Calculated properties

According to r2SCAN+U, MgCoCr4O8 [I-4m2] (at 600 K) has a 3rd-order/2nd-order force ratio in percent for thermal displacements with classical statistics of 21, a four-phonon share of heat-carrying phonon scattering in per cent of 7 and an off-diagonal contribution to lattice thermal conductivity in percent of 2.